DFT results

Hg4Zn3Cd3S6Te4 (Cm) by MS0 (remark: doubtful: it includes the strain energy of another functional's geometry) → energy relative to the composition-weighted average of Hg2Cd3S3Te2 and Hg2Zn3S3Te2 in their R3m forms 1.692 meV atom⁻¹